We ran PBE+D3(BJ) on a sheet of Bi2Sb2SeSTe4 (remark: doubtful: it includes the strain energy of another functional's geometry) and found that its mixing enthalpy ΔH_mix with respect to BiSbSeTe2 and BiSbSTe2 in the same 2D structure is 2.213 meV per atom.
We ran SevenNet-0+D3(BJ) (machine-learned potential) on a sheet of Bi4Sb4SeS3Te8 (remark: doubtful: the cell and its end members may not have kept one structure) and found that its mixing enthalpy ΔH_mix with respect to BiSbSeTe2 and BiSbSTe2 in the same 2D structure is 0.061 meV per atom.
We ran PBE on a two-dimensional structure of Bi3Sb3Se2STe6 (remark: doubtful: it includes the strain energy of another functional's geometry) and found that its mixing enthalpy ΔH_mix with respect to BiSbSeTe2 and BiSbSTe2 in the same 2D structure is -0.130 meV per atom.
When a two-dimensional structure of Bi3Sb3SeS2Te6 is calculated with PBE (remark: doubtful: it includes the strain energy of another functional's geometry), the mixing enthalpy ΔH_mix with respect to BiSbSeTe2 and BiSbSTe2 in the same 2D structure is -0.117 meV per atom.